Calculated properties

Q: What does r2SCAN+U give for ZnMn2SnO6 in R3 (at 300 K)?
A: The frequency below which heat is carried in 100 nm grains (50%) is 81 cm-1 and the frequency below which heat is carried in 100 nm grains (90%) is 186 cm-1.

Task: estimate the DFT (r2SCAN) result for Co3Ni4 in I4/mmm.
Answer: vibrational free energy (50 K) 38 meV/atom, vibrational free energy (100 K) 37 meV/atom, vibrational free energy (200 K) 24 meV/atom, vibrational free energy (298 K) 1 meV/atom, vibrational free energy (600 K) -112 meV/atom and vibrational free energy (1000 K) -321 meV/atom